Computed values

gaseous MoHCl, name: chlorohydridomolybdenum by binary-encounter-Bethe (BEB) theory on Hartree-Fock orbitals with an ωB97M-V threshold (remark: not checked against measurements; Hartree-Fock's electronic state may differ from DFT's) → electron-impact ionization rate coefficient (Maxwellian electrons, kT = 2 eV) 3.5e-16 m³/s, electron-impact ionization rate coefficient (Maxwellian electrons, kT = 3 eV) 2.6e-15 m³/s, electron-impact ionization rate coefficient (Maxwellian electrons, kT = 5 eV) 1.6e-14 m³/s, electron-impact ionization rate coefficient (Maxwellian electrons, kT = 10 eV) 7.3e-14 m³/s
gaseous CH2FCN, name: fluoroacetonitrile by binary-encounter-Bethe (BEB) theory on Hartree-Fock orbitals with an ωB97M-V threshold (remark: not checked against measurements; its ionization threshold is unsure) → electron-impact ionization rate coefficient (Maxwellian electrons, kT = 2 eV) 3.4e-17 m³/s, electron-impact ionization rate coefficient (Maxwellian electrons, kT = 3 eV) 4.4e-16 m³/s, electron-impact ionization rate coefficient (Maxwellian electrons, kT = 5 eV) 4.2e-15 m³/s, electron-impact ionization rate coefficient (Maxwellian electrons, kT = 10 eV) 2.9e-14 m³/s
gaseous Rh(OMe)2, name: dimethoxorhodium by binary-encounter-Bethe (BEB) theory on Hartree-Fock orbitals with an ωB97M-V threshold (remark: not checked against measurements; Hartree-Fock's electronic state may differ from DFT's) → electron-impact ionization rate coefficient (Maxwellian electrons, kT = 2 eV) 2.2e-16 m³/s, electron-impact ionization rate coefficient (Maxwellian electrons, kT = 3 eV) 1.9e-15 m³/s, electron-impact ionization rate coefficient (Maxwellian electrons, kT = 5 eV) 1.3e-14 m³/s, electron-impact ionization rate coefficient (Maxwellian electrons, kT = 10 eV) 7.7e-14 m³/s
gaseous WEtCl5, name: pentachloro(ethyl)tungsten by binary-encounter-Bethe (BEB) theory on Hartree-Fock orbitals with an ωB97M-V threshold (remark: not checked against measurements; Hartree-Fock's electronic state may differ from DFT's) → electron-impact ionization rate coefficient (Maxwellian electrons, kT = 2 eV) 3.5e-16 m³/s, electron-impact ionization rate coefficient (Maxwellian electrons, kT = 3 eV) 3.5e-15 m³/s, electron-impact ionization rate coefficient (Maxwellian electrons, kT = 5 eV) 2.7e-14 m³/s, electron-impact ionization rate coefficient (Maxwellian electrons, kT = 10 eV) 1.6e-13 m³/s
gaseous CHF3, name: trifluoromethane by binary-encounter-Bethe (BEB) theory on Hartree-Fock orbitals with an ωB97M-V threshold (remark: not checked against measurements; its ionization threshold is unsure) → electron-impact ionization rate coefficient (Maxwellian electrons, kT = 2 eV) 5.8e-18 m³/s, electron-impact ionization rate coefficient (Maxwellian electrons, kT = 3 eV) 1.1e-16 m³/s, electron-impact ionization rate coefficient (Maxwellian electrons, kT = 5 eV) 1.6e-15 m³/s, electron-impact ionization rate coefficient (Maxwellian electrons, kT = 10 eV) 1.5e-14 m³/s
gaseous SnH3(vinyl), name: trihydrido(vinyl)tin by binary-encounter-Bethe (BEB) theory on Hartree-Fock orbitals with an ωB97M-V threshold (remark: not checked against measurements) → electron-impact ionization rate coefficient (Maxwellian electrons, kT = 2 eV) 2.6e-16 m³/s, electron-impact ionization rate coefficient (Maxwellian electrons, kT = 3 eV) 2.2e-15 m³/s, electron-impact ionization rate coefficient (Maxwellian electrons, kT = 5 eV) 1.5e-14 m³/s, electron-impact ionization rate coefficient (Maxwellian electrons, kT = 10 eV) 7.5e-14 m³/s
gaseous RhCp(PH3), name: (cyclopentadienyl)(phosphine)rhodium by binary-encounter-Bethe (BEB) theory on Hartree-Fock orbitals with an ωB97M-V threshold (remark: not checked against measurements; Hartree-Fock's electronic state may differ from DFT's; a ground state's spin is unsure) → electron-impact ionization rate coefficient (Maxwellian electrons, kT = 2 eV) 1.5e-15 m³/s, electron-impact ionization rate coefficient (Maxwellian electrons, kT = 3 eV) 8e-15 m³/s, electron-impact ionization rate coefficient (Maxwellian electrons, kT = 5 eV) 3.8e-14 m³/s, electron-impact ionization rate coefficient (Maxwellian electrons, kT = 10 eV) 1.7e-13 m³/s
gaseous CHClBr2, name: dibromochloromethane by binary-encounter-Bethe (BEB) theory on Hartree-Fock orbitals with an ωB97M-V threshold (remark: not checked against measurements) → electron-impact ionization rate coefficient (Maxwellian electrons, kT = 2 eV) 2.8e-16 m³/s, electron-impact ionization rate coefficient (Maxwellian electrons, kT = 3 eV) 2.6e-15 m³/s, electron-impact ionization rate coefficient (Maxwellian electrons, kT = 5 eV) 1.8e-14 m³/s, electron-impact ionization rate coefficient (Maxwellian electrons, kT = 10 eV) 9.3e-14 m³/s
gaseous GaF3(SMe2), name: (dimethyl sulfide)trifluorogallium by binary-encounter-Bethe (BEB) theory on Hartree-Fock orbitals with an ωB97M-V threshold (remark: not checked against measurements) → electron-impact ionization rate coefficient (Maxwellian electrons, kT = 2 eV) 8.8e-17 m³/s, electron-impact ionization rate coefficient (Maxwellian electrons, kT = 3 eV) 1e-15 m³/s, electron-impact ionization rate coefficient (Maxwellian electrons, kT = 5 eV) 9.3e-15 m³/s, electron-impact ionization rate coefficient (Maxwellian electrons, kT = 10 eV) 6.5e-14 m³/s
gaseous LaI3, name: lanthanum triiodide by binary-encounter-Bethe (BEB) theory on Hartree-Fock orbitals with an ωB97M-V threshold (remark: not checked against measurements; Hartree-Fock's electronic state may differ from DFT's) → electron-impact ionization rate coefficient (Maxwellian electrons, kT = 2 eV) 1.1e-15 m³/s, electron-impact ionization rate coefficient (Maxwellian electrons, kT = 3 eV) 8.2e-15 m³/s, electron-impact ionization rate coefficient (Maxwellian electrons, kT = 5 eV) 4.6e-14 m³/s, electron-impact ionization rate coefficient (Maxwellian electrons, kT = 10 eV) 1.9e-13 m³/s
gaseous AlH3(NCMe), name: (acetonitrile)trihydridoaluminium by binary-encounter-Bethe (BEB) theory on Hartree-Fock orbitals with an ωB97M-V threshold (remark: not checked against measurements) → electron-impact ionization rate coefficient (Maxwellian electrons, kT = 2 eV) 4.7e-16 m³/s, electron-impact ionization rate coefficient (Maxwellian electrons, kT = 3 eV) 3.3e-15 m³/s, electron-impact ionization rate coefficient (Maxwellian electrons, kT = 5 eV) 1.8e-14 m³/s, electron-impact ionization rate coefficient (Maxwellian electrons, kT = 10 eV) 8.4e-14 m³/s
gaseous RhF2Cl, name: chlorodifluororhodium by binary-encounter-Bethe (BEB) theory on Hartree-Fock orbitals with an ωB97M-V threshold (remark: not checked against measurements; Hartree-Fock's electronic state may differ from DFT's) → electron-impact ionization rate coefficient (Maxwellian electrons, kT = 2 eV) 7e-17 m³/s, electron-impact ionization rate coefficient (Maxwellian electrons, kT = 3 eV) 8e-16 m³/s, electron-impact ionization rate coefficient (Maxwellian electrons, kT = 5 eV) 6.9e-15 m³/s, electron-impact ionization rate coefficient (Maxwellian electrons, kT = 10 eV) 4.5e-14 m³/s
gaseous RhBr(CO)3, name: bromotricarbonylrhodium by binary-encounter-Bethe (BEB) theory on Hartree-Fock orbitals with an ωB97M-V threshold (remark: not checked against measurements; Hartree-Fock's electronic state may differ from DFT's) → electron-impact ionization rate coefficient (Maxwellian electrons, kT = 2 eV) 4.9e-16 m³/s, electron-impact ionization rate coefficient (Maxwellian electrons, kT = 3 eV) 3.6e-15 m³/s, electron-impact ionization rate coefficient (Maxwellian electrons, kT = 5 eV) 2.1e-14 m³/s, electron-impact ionization rate coefficient (Maxwellian electrons, kT = 10 eV) 1.1e-13 m³/s
gaseous SnF4(OMe2), name: (dimethyl ether)tetrafluorotin by binary-encounter-Bethe (BEB) theory on Hartree-Fock orbitals with an ωB97M-V threshold (remark: not checked against measurements) → electron-impact ionization rate coefficient (Maxwellian electrons, kT = 2 eV) 4.1e-17 m³/s, electron-impact ionization rate coefficient (Maxwellian electrons, kT = 3 eV) 6e-16 m³/s, electron-impact ionization rate coefficient (Maxwellian electrons, kT = 5 eV) 6.7e-15 m³/s, electron-impact ionization rate coefficient (Maxwellian electrons, kT = 10 eV) 5.4e-14 m³/s
gaseous Te(OEt)2, name: diethoxotellurium by binary-encounter-Bethe (BEB) theory on Hartree-Fock orbitals with an ωB97M-V threshold (remark: not checked against measurements) → electron-impact ionization rate coefficient (Maxwellian electrons, kT = 2 eV) 6.8e-16 m³/s, electron-impact ionization rate coefficient (Maxwellian electrons, kT = 3 eV) 4.3e-15 m³/s, electron-impact ionization rate coefficient (Maxwellian electrons, kT = 5 eV) 2.5e-14 m³/s, electron-impact ionization rate coefficient (Maxwellian electrons, kT = 10 eV) 1.2e-13 m³/s
gaseous RhCp(CO)2, name: dicarbonyl(cyclopentadienyl)rhodium by binary-encounter-Bethe (BEB) theory on Hartree-Fock orbitals with an ωB97M-V threshold (remark: not checked against measurements; Hartree-Fock's electronic state may differ from DFT's) → electron-impact ionization rate coefficient (Maxwellian electrons, kT = 2 eV) 7.7e-16 m³/s, electron-impact ionization rate coefficient (Maxwellian electrons, kT = 3 eV) 4.7e-15 m³/s, electron-impact ionization rate coefficient (Maxwellian electrons, kT = 5 eV) 2.7e-14 m³/s, electron-impact ionization rate coefficient (Maxwellian electrons, kT = 10 eV) 1.3e-13 m³/s
gaseous Hf(NHMe)4, name: tetrakis(methylamido)hafnium by binary-encounter-Bethe (BEB) theory on Hartree-Fock orbitals with an ωB97M-V threshold (remark: not checked against measurements; Hartree-Fock's electronic state may differ from DFT's) → electron-impact ionization rate coefficient (Maxwellian electrons, kT = 2 eV) 1.1e-15 m³/s, electron-impact ionization rate coefficient (Maxwellian electrons, kT = 3 eV) 6.8e-15 m³/s, electron-impact ionization rate coefficient (Maxwellian electrons, kT = 5 eV) 3.8e-14 m³/s, electron-impact ionization rate coefficient (Maxwellian electrons, kT = 10 eV) 1.8e-13 m³/s
gaseous Rh(N2), name: (dinitrogen)rhodium by binary-encounter-Bethe (BEB) theory on Hartree-Fock orbitals with an ωB97M-V threshold (remark: not checked against measurements; Hartree-Fock's electronic state may differ from DFT's) → electron-impact ionization rate coefficient (Maxwellian electrons, kT = 2 eV) 6.6e-16 m³/s, electron-impact ionization rate coefficient (Maxwellian electrons, kT = 3 eV) 3.4e-15 m³/s, electron-impact ionization rate coefficient (Maxwellian electrons, kT = 5 eV) 1.6e-14 m³/s, electron-impact ionization rate coefficient (Maxwellian electrons, kT = 10 eV) 6.4e-14 m³/s
gaseous AlCpH, name: (cyclopentadienyl)hydridoaluminium by binary-encounter-Bethe (BEB) theory on Hartree-Fock orbitals with an ωB97M-V threshold (remark: not checked against measurements) → electron-impact ionization rate coefficient (Maxwellian electrons, kT = 2 eV) 1.5e-15 m³/s, electron-impact ionization rate coefficient (Maxwellian electrons, kT = 3 eV) 7.1e-15 m³/s, electron-impact ionization rate coefficient (Maxwellian electrons, kT = 5 eV) 3.1e-14 m³/s, electron-impact ionization rate coefficient (Maxwellian electrons, kT = 10 eV) 1.2e-13 m³/s
gaseous ZrCl3(NCO), name: trichloro(isocyanato)zirconium by binary-encounter-Bethe (BEB) theory on Hartree-Fock orbitals with an ωB97M-V threshold (remark: not checked against measurements; Hartree-Fock's electronic state may differ from DFT's) → electron-impact ionization rate coefficient (Maxwellian electrons, kT = 2 eV) 1.8e-16 m³/s, electron-impact ionization rate coefficient (Maxwellian electrons, kT = 3 eV) 2e-15 m³/s, electron-impact ionization rate coefficient (Maxwellian electrons, kT = 5 eV) 1.6e-14 m³/s, electron-impact ionization rate coefficient (Maxwellian electrons, kT = 10 eV) 9.9e-14 m³/s
gaseous NEtMe, name: ethylmethylaminyl radical by binary-encounter-Bethe (BEB) theory on Hartree-Fock orbitals with an ωB97M-V threshold (remark: not checked against measurements) → electron-impact ionization rate coefficient (Maxwellian electrons, kT = 2 eV) 1.5e-16 m³/s, electron-impact ionization rate coefficient (Maxwellian electrons, kT = 3 eV) 1.4e-15 m³/s, electron-impact ionization rate coefficient (Maxwellian electrons, kT = 5 eV) 1e-14 m³/s, electron-impact ionization rate coefficient (Maxwellian electrons, kT = 10 eV) 6.1e-14 m³/s
gaseous SnMe3(OSiMe3), name: trimethyl(trimethylsiloxo)tin by binary-encounter-Bethe (BEB) theory on Hartree-Fock orbitals with an ωB97M-V threshold (remark: not checked against measurements) → electron-impact ionization rate coefficient (Maxwellian electrons, kT = 2 eV) 4.6e-16 m³/s, electron-impact ionization rate coefficient (Maxwellian electrons, kT = 3 eV) 4.1e-15 m³/s, electron-impact ionization rate coefficient (Maxwellian electrons, kT = 5 eV) 3e-14 m³/s, electron-impact ionization rate coefficient (Maxwellian electrons, kT = 10 eV) 1.7e-13 m³/s
gaseous HfCl3(NH3), name: amminetrichlorohafnium by binary-encounter-Bethe (BEB) theory on Hartree-Fock orbitals with an ωB97M-V threshold (remark: not checked against measurements; Hartree-Fock's electronic state may differ from DFT's) → electron-impact ionization rate coefficient (Maxwellian electrons, kT = 2 eV) 7.5e-16 m³/s, electron-impact ionization rate coefficient (Maxwellian electrons, kT = 3 eV) 4.5e-15 m³/s, electron-impact ionization rate coefficient (Maxwellian electrons, kT = 5 eV) 2.6e-14 m³/s, electron-impact ionization rate coefficient (Maxwellian electrons, kT = 10 eV) 1.2e-13 m³/s
gaseous BH(OEt), name: ethoxohydridoboron by binary-encounter-Bethe (BEB) theory on Hartree-Fock orbitals with an ωB97M-V threshold (remark: not checked against measurements) → electron-impact ionization rate coefficient (Maxwellian electrons, kT = 2 eV) 3.4e-16 m³/s, electron-impact ionization rate coefficient (Maxwellian electrons, kT = 3 eV) 2e-15 m³/s, electron-impact ionization rate coefficient (Maxwellian electrons, kT = 5 eV) 1.1e-14 m³/s, electron-impact ionization rate coefficient (Maxwellian electrons, kT = 10 eV) 5.8e-14 m³/s
gaseous C2F4, name: tetrafluoroethylene by binary-encounter-Bethe (BEB) theory on Hartree-Fock orbitals with an ωB97M-V threshold (remark: not checked against measurements) → electron-impact ionization rate coefficient (Maxwellian electrons, kT = 2 eV) 6.5e-17 m³/s, electron-impact ionization rate coefficient (Maxwellian electrons, kT = 3 eV) 5.3e-16 m³/s, electron-impact ionization rate coefficient (Maxwellian electrons, kT = 5 eV) 3.9e-15 m³/s, electron-impact ionization rate coefficient (Maxwellian electrons, kT = 10 eV) 2.6e-14 m³/s
gaseous C2H5, name: ethyl radical by binary-encounter-Bethe (BEB) theory on Hartree-Fock orbitals with an ωB97M-V threshold (remark: not checked against measurements) → electron-impact ionization rate coefficient (Maxwellian electrons, kT = 2 eV) 1.9e-16 m³/s, electron-impact ionization rate coefficient (Maxwellian electrons, kT = 3 eV) 1.3e-15 m³/s, electron-impact ionization rate coefficient (Maxwellian electrons, kT = 5 eV) 7.5e-15 m³/s, electron-impact ionization rate coefficient (Maxwellian electrons, kT = 10 eV) 3.9e-14 m³/s
gaseous OsOF4, name: tetrafluorooxoosmium by binary-encounter-Bethe (BEB) theory on Hartree-Fock orbitals with an ωB97M-V threshold (remark: not checked against measurements; its ionization threshold is unsure; Hartree-Fock's electronic state may differ from DFT's) → electron-impact ionization rate coefficient (Maxwellian electrons, kT = 2 eV) 2.8e-17 m³/s, electron-impact ionization rate coefficient (Maxwellian electrons, kT = 3 eV) 3.4e-16 m³/s, electron-impact ionization rate coefficient (Maxwellian electrons, kT = 5 eV) 3.7e-15 m³/s, electron-impact ionization rate coefficient (Maxwellian electrons, kT = 10 eV) 3.1e-14 m³/s
gaseous RuCl2(CO)2, name: dicarbonyldichlororuthenium by binary-encounter-Bethe (BEB) theory on Hartree-Fock orbitals with an ωB97M-V threshold (remark: not checked against measurements; Hartree-Fock's electronic state may differ from DFT's) → electron-impact ionization rate coefficient (Maxwellian electrons, kT = 2 eV) 3.6e-16 m³/s, electron-impact ionization rate coefficient (Maxwellian electrons, kT = 3 eV) 2.9e-15 m³/s, electron-impact ionization rate coefficient (Maxwellian electrons, kT = 5 eV) 1.9e-14 m³/s, electron-impact ionization rate coefficient (Maxwellian electrons, kT = 10 eV) 1e-13 m³/s
gaseous Rh(iPr-amd)(CO), name: carbonyl(N,N'-diisopropylacetamidinato)rhodium by binary-encounter-Bethe (BEB) theory on Hartree-Fock orbitals with an ωB97M-V threshold (remark: not checked against measurements; Hartree-Fock's electronic state may differ from DFT's) → electron-impact ionization rate coefficient (Maxwellian electrons, kT = 2 eV) 1.1e-15 m³/s, electron-impact ionization rate coefficient (Maxwellian electrons, kT = 3 eV) 7.1e-15 m³/s, electron-impact ionization rate coefficient (Maxwellian electrons, kT = 5 eV) 4.2e-14 m³/s, electron-impact ionization rate coefficient (Maxwellian electrons, kT = 10 eV) 2.1e-13 m³/s
gaseous CClBr2, name: dibromochloromethyl radical by binary-encounter-Bethe (BEB) theory on Hartree-Fock orbitals with an ωB97M-V threshold (remark: not checked against measurements) → electron-impact ionization rate coefficient (Maxwellian electrons, kT = 2 eV) 3.8e-16 m³/s, electron-impact ionization rate coefficient (Maxwellian electrons, kT = 3 eV) 2.9e-15 m³/s, electron-impact ionization rate coefficient (Maxwellian electrons, kT = 5 eV) 1.8e-14 m³/s, electron-impact ionization rate coefficient (Maxwellian electrons, kT = 10 eV) 9.1e-14 m³/s
gaseous Ti(C5Me5)(OMe)2, name: dimethoxo(pentamethylcyclopentadienyl)titanium by binary-encounter-Bethe (BEB) theory on Hartree-Fock orbitals with an ωB97M-V threshold (remark: not checked against measurements; Hartree-Fock's electronic state may differ from DFT's) → electron-impact ionization rate coefficient (Maxwellian electrons, kT = 2 eV) 2.1e-15 m³/s, electron-impact ionization rate coefficient (Maxwellian electrons, kT = 3 eV) 1.1e-14 m³/s, electron-impact ionization rate coefficient (Maxwellian electrons, kT = 5 eV) 5.3e-14 m³/s, electron-impact ionization rate coefficient (Maxwellian electrons, kT = 10 eV) 2.5e-13 m³/s
gaseous GaMe(NHtBu), name: (tert-butylamido)(methyl)gallium by binary-encounter-Bethe (BEB) theory on Hartree-Fock orbitals with an ωB97M-V threshold (remark: not checked against measurements) → electron-impact ionization rate coefficient (Maxwellian electrons, kT = 2 eV) 7.2e-16 m³/s, electron-impact ionization rate coefficient (Maxwellian electrons, kT = 3 eV) 4.5e-15 m³/s, electron-impact ionization rate coefficient (Maxwellian electrons, kT = 5 eV) 2.6e-14 m³/s, electron-impact ionization rate coefficient (Maxwellian electrons, kT = 10 eV) 1.3e-13 m³/s